Calculated properties

When Co2AlSi (Fm-3m) is calculated with PBEsol, the electronic density of states near the Fermi level (within about 0.4 eV) is 0.469 states/eV per atom, the spin polarization ratio near the Fermi energy is 18.11 % and the largest atomic spin magnetic moment is 0.597 μB.

When a Hf_{Al} center in monoclinic aluminium niobate (1 in 6) is calculated with PBEsol+DMFT, the long-time d-shell moment in the paramagnet (maximum over sites) is 0.743 μB and the largest instantaneous d-shell magnetic moment is 1.510 μB.

We ran HSE06 on the (100) surface of SrBe2PAs (I4mm) (5.6 Å film) (remark: doubtful: the cells may differ in a second way, such as a distortion that only some of them made, so their differences needn't come from the stated change) and found that its computed Eg is 0.3 eV.

We ran SCAN+rVV10 on Pd₈As₂P (No. 12) and found that its computed Eg is 0.0 eV.

We ran GFN1-xTB (tight binding) on Ga₄Al₂As₅P (No. 21) and found that its GH is 30.53 GPa, its aggregate Young's modulus Y (VRH) is 78.54 GPa, its highest Gamma-point phonon wavenumber of the calculated cell is 344.6 1/cm, its ΔH_mix relative to Ga₂AlP₃ (I4̄m2) and Ga₂AlAs₃ (I4̄m2) is -12.29 meV per atom, its νH is 0.286 and its theoretical Vickers hardness (Hv, empirical model) is 4.610 GPa.

We ran WC on half-Heusler NbIrGe (No. 216) and found that its computed largest Eg near the Fermi energy is 0.601 eV and its computed occupied-unoccupied gap is 0.601 eV.

When IrCo6Ni5 (Cmmm) is calculated with PBEsol, the electronic density of states near the Fermi level (within about 0.4 eV) is 1.234 states/eV per atom, the spin polarization ratio near the Fermi energy is -48.89 % and the largest atomic spin magnetic moment is 1.690 μB.

When a Cl_{C} center in Hf₄TiC₂N₃ (No. 71) (1 in 6) is calculated with r2SCAN, the substitution energy is 2.8 eV.

When a Sn_{As} center in arsenic(V) sulfide (No. 15) (1 in 8) is calculated with LDA, the computed largest Eg near the Fermi energy is 0.761 eV and the computed occupied-unoccupied gap is 0.135 eV. Experiment gives undoped As2S5 (amorphous) an optical gap of 2.2 eV (optical absorption edge).

When BiSbSe₄ (No. 2) is calculated with HSE06+D3 (remark: doubtful), the ΔH_mix relative to SbSe₂ (C2/m) and BiSe₂ (C2/m) is 1.031 meV per atom.

We ran HSE06 on a V_{Ru}⁰ center in RuIr₂Co (No. 119) (32-atom cell) and found that its electronic density of states near the Fermi level (within about 0.4 eV) is 0.618 states/eV per atom, its spin polarization ratio near the Fermi energy is -0.98 %, its total magnetization of the cell is 21.77 μB and its largest atomic spin magnetic moment is 2.322 μB.

When a BaSrPt₂Ga₂(112̄0) slab (No. 164) (10.9 Å film) is calculated with PBEsol, the surface formation energy is 0.9 J m⁻².

We ran HSE06 on Sc₅Si₂Te (No. 69) and found that its electronic density of states near the Fermi level (within about 0.4 eV) is 0.882 states/eV per atom.

We ran rev-vdW-DF2 on an Y₃PtIn₃Sn₂(101̄0) slab (No. 189) (19.5 Å film) and found that its work function Φ is 3.6 eV.

When Hf4Ta4Ga3Si (P2) is calculated with r2SCAN, the bulk modulus is 168 GPa.

We ran r2SCAN on an InGa₄PSb₄(112̄0) slab (No. 160) (4.3 Å film) and found that its electron affinity χ is 3.8 eV.

When a Mo_{W}⁰ center (site 2 of 2) in TiW₂MoAl₁₂ (No. 25) (32-atom cell) is calculated with rev-vdW-DF2, the electronic density of states near the Fermi level (within about 0.4 eV) is 0.398 states/eV per atom.

We ran r2SCAN on Nb substituting for Pu in SrPuO4 (R-3m) (1 in 4) and found that its substitution energy is 0.9 eV.

We ran PBEsol on NbVMo2 (Fm-3m) and found that its cell volume per atom is 15 Å³/atom.

When Ti₃Ga (No. 223) is calculated with HSEsol, the electronic density of states near the Fermi level (within about 0.4 eV) is 0.926 states/eV per atom.

We ran HSE06 on a Zr_{Ta} center in TaVAl₆ (No. 123) (1 in 4) (remark: doubtful: it includes the strain energy of another functional's geometry) and found that its substitution energy is -0.3 eV.

When a V_{Ni}⁰ center (13-fold site) in Ni₅As₂ (No. 15) (28-atom cell, Ni-rich) is calculated with r2SCAN, the E_f is 0.3 eV.

When NbPtCu (No. 187) is calculated with PBEsol, the cell volume per atom is 15 Å³/atom.

We ran r2SCAN on Ba₂Zn₃HgAl₂Ge₂ (No. 5) and found that its density is 6.393 g cm⁻³, its average distance from each atom to its closest neighbor is 2.774 Å, its unit-cell parameter a is 6.290 Å, its lattice constant b is 11.44 Å, its lattice constant c is 6.289 Å and its angle between the a and c axes of the conventional cell is 91.49 degrees.